Simulation summary

According to LAK on r²SCAN geometries, a Zn atom (neighbours O at 1.99, 2.01, 2.02 and 2.05 Å; nearest metal Zn at 3.13 Å; 2.4 Å from the defect) at interstitial H (charge 0; as H on metal; nearest metals In at 1.9 Å, Ga at 2.0 Å, Zn at 2.4 Å, In at 3.5 Å and Zn at 3.6 Å) in amorphous phase of In-Ga-Zn-O with 3:1:1 cation stoichiometry (remark: a learned potential made the glass; the structure isn't a minimum in HSE06; the isotropic part lacks core polarization; this form is never the stable one in HSE06) has a zinc-67 isotropic hyperfine constant of -16.7 MHz, a smallest-magnitude principal value of the ⁶⁷Zn hyperfine tensor of -16.3 MHz, a principal value of A(⁶⁷Zn) with the second-largest magnitude of -16.8 MHz and a principal ⁶⁷Zn HFCC (largest in magnitude) of -17.0 MHz.
According to PBE0-D3(BJ)//ωB97X-D3(BJ), the gas-phase dissociative ionization e⁻ + CrO2H(OiPr) → CrO2(OiPr) + H⁺ + 2 e⁻ (remark: not checked against measurements; the double hybrid and the other functionals disagree) has a 0 K thermochemical limit for the reaction of 15.75 eV.
At the ωB97M-V//r²SCAN+rVV10 level, H2 adsorbed on amorphous TiO2 with 4.1 OH per nm², carrying the product of O-H* + MoF6 → O-MoF5* + HF (with that O pulled off the surface in the product's settled form) (A = 1.46 nm² per cell) (remark: not checked against measurements; one patch of a glass that a learned potential made; the precursor's own reaction is doubtful; the reference surface relaxed to a lower form) shows a molecular adsorption energy, E(surface + molecule) − E(surface) − E(molecule) of -0.03 eV.
According to r²SCAN, Cu-terminated θ-CuAl2(211) with a flat, clean surface (terminated with the top layer 0.21 Å above the next ((Al)) layer, (1×1) surface cell) (remark: not checked against measurements) has an interband reflection probability of electrons of 0.37.
According to PBE0-D3(BJ)//ωB97X-D3(BJ), the gas-phase dissociative ionization e⁻ + SiH3OO → O2⁺ + SiH3 + 2 e⁻ (parent molecule: silylperoxyl radical) (remark: not checked against measurements) has a 0 K thermochemical limit for the reaction of 14.25 eV.
According to ωB97M-V//r²SCAN+rVV10, the etch step *Ge + *OH + HF(g) → *Ge-F + H2O(g) (HF turning OH into H2O; once the site has reacted with 1 HF) on bare rutile GeO2(110) (1.07 nm² cell) (remark: not checked against measurements; a better way to the gas may need less; sensitive to the slab's thickness) has an overall energy barrier, desorption included (largest energy rise from any state to any later state) of 2.15 eV.
At the r²SCAN level, H bound to the V vacancy in hexagonal NV (P-6m2) (hydrogen absorbed from gaseous H2 at a site bordered by 1 N, counting the cost of creating the vacancy by moving one V to its elemental phase) (remark: not checked against measurements) shows a solution energy E_sol excluding zero-point energy of 5.00 eV and a heat of solution with zero-point correction of 5.15 eV.
At the RPBE//rev-vdW-DF2 level, the splitting of adsorbed Si3H8 into adsorbed SiH3SiH2SiH2 and one hydrogen adatom on Si-terminated CoSi2(111) with silicon predeposited at an areal density of 16.1 atoms/nm² (in-plane cell area 1.12 nm²) (remark: the clean surface's value is doubtful) shows a ΔE_TS relative to the clean surface (gas-phase reference for both) of 0.35 eV.
At the transition-state theory on optB88-vdW//r²SCAN+rVV10 level, bis(ethylcyclopentadienyl)ruthenium adsorbed on a full inhibitor layer of butylphosphonic acid (bound by BuPO3H2 + OH* → PC4H10O3* + H2O; 5.6 per nm²), less one molecule per cell, on Cu2O(100) slab with 5.6 bridge-bonded OH per nm² (native Cu oxide model) (A = 1.43 nm² per cell) (remark: not checked against measurements; the reference layer relaxed to a lower form; with estimated vibrations) shows an Arrhenius desorption activation energy of the intact molecule at 250 °C of 0.87 eV, a common logarithm of k_des in s⁻¹ for the molecularly adsorbed species leaving intact at 150 °C of 7.9, a common logarithm of k_des in s⁻¹ for the molecularly adsorbed species leaving intact at 250 °C of 9.9 and a common logarithm of k_des in s⁻¹ for the molecularly adsorbed species leaving intact at 350 °C of 11.2.
According to harmonic transition-state theory on optB88-vdW//rev-vdW-DF2, the SiFI* → SiF* + I* step on ruthenium/silicon-terminated CsCl-type RuSi(110) (remark: the same calculation in rev-vdW-DF2 missed its lab check on barriers) has a log10(k_1/s⁻¹), forward step, T = 200 °C of 11.3, a log10(k_1/s⁻¹), forward step, T = 300 °C of 11.5, a log10(k_1/s⁻¹), forward step, T = 400 °C of 11.6 and a common logarithm of the rate constant of the back reaction in s⁻¹ per site, at 300 °C and unit coverages of 8.8.
According to r²SCAN + transition-state theory, amorphous indium gallium oxide (In:Ga = 1:1 in atomic ratio) with interstitial hydrogen (realization no. 8 of the 180-atom cell) (remark: a learned potential made the glass; not checked against measurements) has a H/D diffusivity ratio, D_H/D_D, at 100 °C of 1.7, a H/D diffusivity ratio, D_H/D_D, at 200 °C of 1.6, a H/D diffusivity ratio, D_H/D_D, at 300 °C of 1.6 and a H/D diffusivity ratio, D_H/D_D, at 400 °C of 1.6.
According to PBEsol ΔSCF on r²SCAN+rVV10 geometries, a Cl atom (bonded to Si of the surface) of reacted SiCl4 (split into Cl3Si (on O) and Cl (on Si)) on dehydrated amorphous SiO2 with strained, exposed Si sites and 1.4 free OH/nm² (areal coverage of 0.69 per square nanometer) (remark: not checked against measurements; one small patch, and a learned potential made the glass; the surface is metastable, as it has a lower form; other products may be lower) has a Cl 2p3/2 binding energy shift relative to Cl bonded to Si in gas-phase SiCl4 of -0.75 eV.
At the LAK on r²SCAN geometries level, an In atom (neighbours O at 2.11, 2.11, 2.22, 2.23 and 2.26 Å; nearest metal Ga at 2.95 Å; 2.41 Å from the defect) at an O vacancy (charge +1; the missing O was bonded to 2 In and 1 Ga; nearest metals Ga at 1.8 Å, In at 2.4 Å, In at 3.0 Å, Zn at 3.1 Å and In at 3.4 Å) in InGaZnO4 (amorphous, low density, 5.53 g/cm³) (remark: not checked against measurements; a learned potential made the glass; it may ionize in a larger cell; the isotropic part lacks core polarization; this form is never the stable one in HSE06) shows an isotropic part of the ¹¹⁵In hyperfine tensor of 167 MHz, a ¹¹⁵In HFCC (smallest-magnitude principal component) of 163 MHz, a principal ¹¹⁵In hyperfine coupling constant of intermediate magnitude of 163 MHz and a largest-magnitude eigenvalue of the In-115 hyperfine matrix of 177 MHz.
At the harmonic transition-state theory on rev-vdW-DF2 level, the reaction SiCl2* → SiCl* + Cl* on Mo(321) (remark: this method missed its lab check on barriers; no saddle, as the path falls straight to the products; a reactant or product has no intact minimum; further bonds break past the saddle) shows a common logarithm of the rate constant of the back reaction in s⁻¹ per site, at 300 °C and unit coverages of 2.6.
According to r²SCAN+rVV10, the clean AlN(10-10) surface with an adsorbed Cu_5 cluster (lowest-energy 3D or upright configuration) has a min. d(Cu–Cu), intracluster of 2.29 Å, a nearest-neighbour distance to surface N of 1.88 Å, a cluster charge by Bader (QTAIM) partitioning of -0.27 e, a sum of the Hirshfeld spin moments of the cluster atoms of 0.5 Bohr magnetons and an energy to detach the cluster from the support with its shape held frozen (positive if bound) of 7.70 eV.
At the r²SCAN+rVV10 level, the reaction In (adatom) + Al (top layer) → In (top layer) + Al (adatom) (incorporation of an adatom) on clean AlAs(110) (1.36 nm² cell) shows a Bader charge of the In atom (as an adatom) of 0.28 e and a Bader charge of the In atom (in the top layer) of 0.78 e.
According to ωB97M-V//ωB97X-D3(BJ), the gas-phase dissociative ionization e⁻ + TaF5(PMe3) → TaF4(PMe3)⁺ + F + 2 e⁻ (remark: not checked against measurements) has a 0 K thermochemical limit for the reaction of 12.29 eV.
According to r²SCAN + a wind-force scattering model, the hop of a host Al atom into an adjacent Al vacancy in orthorhombic AlCu3 (Pmmn) (jump distance 4.19 Å, fractional displacement (-1, 0, 0), cell with a < b) (remark: this method missed its lab check) has a wind effective charge–resistivity product K for current along the hop direction (negative if the atom is pushed with the electrons) of -30 uOhm cm.
According to r²SCAN+rVV10//rev-vdW-DF2, cyclo[C(O)CH2CHCHCHCHCH2CH](ads) + O(ads) → cyclo[C(O)CH2CHCHCHCHCHCH](ads) + OH(ads) on Cu(111) (remark: not checked against measurements) has a reaction energy at infinite separation of the adsorbed species of -0.57 eV.
At the r²SCAN+rVV10 level, a free-standing (010) film of 6 cation layers cut from polar orthorhombic (Pca21) ZrO2 (polar axis c, with 1 HF taken up on each face per 27 Å² cell) (remark: not checked against measurements) shows a surface stress f along the 5.08 Å cell axis (f > 0 for tension) of -2.54 N/m, a transverse surface stress (90° to the 5.08 Å cell axis, tensile > 0) of 0.64 N/m and a shear surface stress abs(f_12) (axis 1 along the 5.08 Å lattice vector) of 0.01 N/m.
According to r²SCAN, t-phase Hf0.5Zr0.5O2 (space group P42/nmc) (in-plane lattice fixed to the polar phase's (011) plane at -1% biaxial strain, most stable orientation of this phase, one Hf16Zr16O64 special quasirandom structure) (remark: the same calculation in r2SCAN+rVV10 missed its lab check; functionals disagree widely) has an average clamped static dielectric constant of 178.9, a static ε_zz at fixed strain, z along the film normal and the fourfold axis normal to z of 459.7, a smallest principal component of the clamped static dielectric tensor of 17.5, an intermediate principal value of the clamped static dielectric tensor of 59.4 and a maximum principal value of the clamped static dielectric tensor (constant strain) of 459.7.
According to transition-state theory on RPBE//r²SCAN+rVV10, the ligand transfer F* + Al(CH3)3 → CH3* + AlF(CH3)2, which hands CH3 to a top Hf atom (originally bonded to 5 F and 1 O) on F-covered amorphous HfO2 (6.7 F atoms/nm²) (surface area of 1.19 nm² per cell) (remark: r2SCAN+rVV10 missed its lab check on barriers; a higher saddle may lie on the way; a lower path may exist; one patch of a glass that a learned potential made; the products lie above the transition state; the surface is metastable, as it has a lower form) has a base-10 logarithm of the forward rate per unoccupied site in s⁻¹, from the gas at 1 Torr, 150 °C of -13.3, a base-10 logarithm of the forward rate per unoccupied site in s⁻¹, from the gas at 1 Torr, 250 °C of -11.1, a base-10 logarithm of the forward rate per unoccupied site in s⁻¹, from the gas at 1 Torr, 350 °C of -9.6, a common logarithm of the elementary-step rate constant in s⁻¹ at 150 °C, referenced to the adsorbed state of -2.3, a common logarithm of the elementary-step rate constant in s⁻¹ at 250 °C, referenced to the adsorbed state of 0.4 and a common logarithm of the elementary-step rate constant in s⁻¹ at 350 °C, referenced to the adsorbed state of 2.2.
According to CCSD(T)//ωB97X-D3(BJ), gas-phase TiCl2(NH2)2 fragmenting into TiCl(NH2)2 and atomic chlorine (remark: not checked against measurements; some of this molecule's thresholds have a large triples correction) has a D_0 of 4.36 eV.
At the r²SCAN level, interstitial H (charge 0; as H on metal; nearest metals Zn at 1.7 Å, Zn at 1.8 Å, Zn at 1.9 Å, Zn at 2.8 Å and Zn at 3.5 Å) in Ga-Zn-O in the amorphous phase (Ga:Zn at. ratio 1:2) (remark: not checked against measurements; a learned potential made the glass; the structure isn't a minimum in HSE06; this form is never the stable one in HSE06) shows an rms width of the whole ESR spectrum from In, Ga and H hyperfine coupling of 10.4 mT, a square root of the second central moment of the full EPR spectrum due to In, Ga and H hyperfine interactions without the nucleus contributing most of 0.5 mT and a fractional spin participation ratio in a supercell of approximately 160 atoms of 0.050.
At the B3LYP-D4/C-PCM with no outer waters level, [Ce(HO2)2(H2O)5]²⁺ dissolved in water (distorted tricapped trigonal prismatic, singlet, ligand bound by 2 O and 2 OH, protonated at coordinated O ×2; ligand, in any protonation state: peroxide) shows a shortest Ce–O(ligand) bond length of 2.183 Å, a longest bond length from Ce to the ligand's O of 2.189 Å, a shortest bond length from Ce to the ligand's OH of 2.477 Å, a longest bond length from Ce to the ligand's OH of 2.503 Å, a shortest cerium–water bond length of 2.486 Å and a maximum Ce–O(water) bond length of 2.549 Å.
At the HSE06 on r²SCAN geometries level, an O atom (neighbours Zn at 2.03 Å (which has 4 O), Zn at 2.09 Å (4 O), In at 2.20 Å (4 O), In at 2.20 Å (6 O); 4.89 Å from the defect) at an O vacancy holding one H (charge 0; as H on metal; the missing O was bonded to 2 In and 1 Zn; nearest metals Zn at 1.8 Å, In at 2.1 Å, In at 2.3 Å, In at 3.4 Å and Zn at 3.4 Å) in amorphous In-Ga-Zn oxide (In:Ga:Zn = 2:1:3) (remark: a learned potential made the glass; it may ionize in a larger cell; this form is never the stable one in HSE06) shows a spin-up minus spin-down s-electron count in the atomic PAW sphere of 0.007 electrons and a l = 1 projected spin population in the atom's PAW augmentation sphere of 0.054 electrons.
At the RPBE//rev-vdW-DF2 level, the reaction Ru(tmm)(CO)3* → Ru(CO)3* + tmm* on Al-terminated RuAl(100) (tmm: trimethylenemethane) (remark: this method puts whole depositions too far uphill) shows a reaction energy at infinite separation of the adsorbed species of -2.91 eV.
According to transition-state theory on RPBE//r²SCAN+rVV10, the etch step (*Ge)2(*SiH)SiF + HF(g) → (*Ge)(*SiH)SiF2 + *GeH (HF breaking the Si-Ge back bond; Ge in place of two of the site's Si neighbours) on Si(100) 2×1 with both atoms of every dimer bearing one H (surface area of 1.18 nm² per cell) (remark: r2SCAN+rVV10 missed its lab check on barriers) has a base-10 logarithm of the forward rate per unoccupied site in s⁻¹, from the gas at 1 Torr, 25 °C of -20.7, a base-10 logarithm of the forward rate per unoccupied site in s⁻¹, from the gas at 1 Torr, 250 °C of -10.6 and a base-10 logarithm of the forward rate per unoccupied site in s⁻¹, from the gas at 1 Torr, 600 °C of -5.0.
According to ωB97M-V//ωB97X-D3(BJ), the reaction NiBr(NH2)⁺(g) → NiBr(g) + NH2⁺(g) (remark: not checked against measurements; a ground state's spin is unsure; spin-contaminated) has a D(0 K) of 4.66 eV.
At the r²SCAN-D4//ωB97X-D3(BJ) level, the gas-phase dissociation InMe(nBu) → In(nBu) + CH3 (remark: not checked against measurements) shows a D_0 of 1.14 eV.
According to transition-state theory on r²SCAN+rVV10, H2O adsorbed on a full inhibitor layer of CF3COOH (bound by CF3COOH + NH2* → C2O2F3* + NH3; 3.4 per nm²) on amorphous Si3N4 surface with 4.3 NH2 nm⁻² and 4.3 NH nm⁻² (A = 1.16 nm², P = 10 Pa) (remark: this method missed its lab check on layers' densities and losses; one patch of a glass that a learned potential made; the slab has a lower form) has a lg θ_eq for molecular adsorption at 250 °C, with no reactions considered of -5.6.
According to PBEsol on r²SCAN+rVV10 geometries, a free-standing fluorite-type CeO2 (Fm-3m) nanosheet with (110) faces and 8 cation layers (H2O coverage of 1 per 42 Å² on each side) (remark: not checked against measurements) has an energy relative to the bulk cubic (fluorite, Fm-3m) phase and free H2O at 0 K of 256.5 meV per cation.